Simulation summary

Formula, Space group, Method, Density of states at the Fermi energy [per eV per atom]
Eu3TaO6, R-3, DFT (r2SCAN), 1.15